| Formula | Space group | Functional | Remark | Result |
|---|---|---|---|---|
| Cd1 S1 Se2 Zn2 | Cm, no. 8 | HSE06 | - | calculated bandgap 2.20 eV |
| Nb1 Pd3 Zn2 | P4/mmm, no. 123 | LDA | doubtful: it includes the strain energy of another functional's geometry | formation enthalpy -0.57 eV per atom |
| BaLuB2O6 | R-3 | PBEsol | - | lowest ω<sub>opt</sub>(Γ) (< 0 if imaginary) 50.15 cm-1 |
| Al1 Sc2 Tl1 | Fm-3m, no. 225 | HSE06 | - | B<sub>0</sub> 73 GPa |